Computed values

Calculations on LaPd2Sb (R-3m) with PBEsol yield an elastic tensor component C13 of 68.98 GPa, an elastic tensor component C33 of 96.52 GPa, an elastic tensor component C44 of 24.73 GPa, an isotropically averaged Drude plasma energy of 4.582 eV, a basal-plane Drude plasma energy ħω_p of 4.995 eV and a Drude plasma frequency for light polarized along c of 3.615 eV. Calculations on BaSrBi2O2Se3 (Cm) with r²SCAN yield a maximum phonon frequency at Γ (simulation cell) of 548.7 cm^-1 and an enthalpy of mixing ΔH_mix from the C2/m end members Sr2Bi2O2Se3 and Ba2Bi2O2Se3 of 4.573 meV atom⁻¹. Calculations on Ca2PdPtGe6 (Amm2) with HSE06 yield a ΔHf of -0.56 eV per atom. With vdW-DF2, we obtain for Na2MgSiS4 (I-42m) a min. optical phonon freq. at Γ (imag. as negative) of 113.9 cm^-1. Calculations on TiIrRhPb (I-4m2) with HSE06 (remark: without LO-TO splitting) yield a highest phonon wavenumber at q = 0 (without LO–TO splitting) of 242 cm^-1. Calculations on Li2CaPbBr6 (R3) with AM05 (remark: doubtful: it includes the strain energy of another functional's geometry) yield a ΔHf of -1.52 eV per atom. Calculations on La6BiSe12 (R-3) with HISS yield an atomic volume of 31.2 Å^3/atom. Calculations on Hf2MoCu (P4/mmm) with r²SCAN yield a near-Fermi-level density of states (DOS, window half-width ≈ 0.2 eV) of 0.838 states/eV per atom, a Fermi velocity averaged over the Fermi surface of 4.194 10⁵ m/s, an isotropically averaged Drude plasma energy of 5.121 eV, a basal-plane Drude plasma energy ħω_p of 5.205 eV, a Drude plasma frequency for light polarized along c of 4.949 eV and a directionally averaged resistivity–mean free path product of 8.913 10⁻¹⁶ Ω m².